crystal, symmetry, case, theory, result
TiV6Ge, "Pm-3, #200", -, r2SCAN, volume 13.7 Å³ per atom
PtInGe(201) surface, "P4/nmm, #129", -, r2SCAN+rVV10, surface energy 1.11 J/m²
Pr2TiO5, Pnma, (110) surface, r2SCAN, surface energy 0.92 J/m²
brannerite-type zinc metavanadate, -, -, r2SCAN+U, "electronic permittivity 5.32; lowest optical vibration at Γ 72 cm⁻¹; highest vibration at Γ, with the longitudinal shift 985 cm⁻¹; lowest polar vibration 72 cm⁻¹; static birefringence 2.165"
YTiSbO6, "P312, #149", -, r2SCAN, lattice thermal conductivity along a at 300 K by the Boltzmann equation in r2SCAN 9.42 W/(m K); lattice thermal conductivity along b at 300 K by the Boltzmann equation in r2SCAN 9.42 W/(m K); lattice thermal conductivity along c at 300 K by the Boltzmann equation in r2SCAN 7.43 W/(m K); free path beyond which half of the heat is carried at 300 K by the Boltzmann equation in r2SCAN 41.3 nm; mean lattice thermal conductivity with one isotope of each element at 300 K by the Boltzmann equation in r2SCAN 8.78 W/(m K); share of the heat-carrying phonons' scattering that is by four-phonon collisions at 300 K by the Boltzmann equation in r2SCAN 3.4 %
indium tellurate (In2TeO6), "P321, #150", -, HSE06, magnetic moment 0.00 μB per atom
Sr2Ni3Ge5(101) surface, "Ibam, #72", nonmagnetic calculation, r2SCAN, work function 3.54 eV
Ga2AlN3, "Cmc2_1, #36", -, "MPB, on r2SCAN with the gap of HSE06", least pitch of two waveguides at 532 nm 790 nm
Cs3SCl, "Pnma, #62", -, r2SCAN, bulk modulus 12 GPa
Li2Ta4O11, R-3c, (10-14) surface, r2SCAN+rVV10, surface energy 1.30 J/m²
CaGdO2, "R-3m, #166", -, r2SCAN, bulk modulus 135 GPa
Ag2GaAlS4, "I-4, #82", -, r2SCAN, lattice thermal conductivity in its best direction at 300 K by the Boltzmann equation in r2SCAN 1.04 W/(m K)
Sc3P2S, Immm, -, r2SCAN, bulk modulus 104 GPa
Ca2TiSnSi2O10, P-1, -, HSE06, computed band gap 5.11 eV
Ra4OF6(110) surface, "P4_2/nmc, #137", -, r2SCAN, surface energy 0.41 J/m²
ScInS3, "I4_1/amd, #141", -, r2SCAN+rVV10, density 3.68 g/cm³; energy above competing phases 34 meV/atom; cohesive energy 4.68 eV/atom